Ge₂NbRu₃ (space group P4/mmm), (110) surface, 8.5 Å slab by DFT-HSE06 → average DOS within approximately ±0.2 eV of the Fermi level 0.295 states/eV per atom
AlLa₂Mg (space group Fm3̄m) by rMGGAC → average DOS within approximately ±0.2 eV of the Fermi level 0.629 states/eV per atom, mean Fermi speed 2.758 10⁵ m/s
AsAuTe, thin film exposing the (010) face, roughly 8 angstroms thick, using the ordered phase's crystallographic axes, outermost arsenic atoms replaced by bismuth by DFT (LDA) → average DOS within approximately ±0.2 eV of the Fermi level 0.382 states/eV per atom
CaGa₂Ni (space group Cmcm) by DFT-HSE06 → average DOS within approximately ±0.2 eV of the Fermi level 0.361 states/eV per atom
HfIr₂Sc₂ (space group P3̄m1), (112̄0) surface, 8.9 Å slab by vdW-DF3-opt2 → average DOS within approximately ±0.2 eV of the Fermi level 0.851 states/eV per atom
Co₃Fe (space group I4/mmm) by DFT-HSE06 → average DOS within approximately ±0.2 eV of the Fermi level 0.463 states/eV per atom, spin polarisation near the Fermi level -55.41 %, highest spin magnetic moment among all atomic sites 3.171 Bohr magnetons
AgAu₈Pd₂ (space group C2/m), (100) surface, 14.0 Å slab by HISS (remark: doubtful) → average DOS within approximately ±0.2 eV of the Fermi level 0.254 states/eV per atom
Ag₄Ge₂Sr (space group Cmmm), (100) surface, 6.6 Å slab by DFT-HSE06 → average DOS within approximately ±0.2 eV of the Fermi level 0.363 states/eV per atom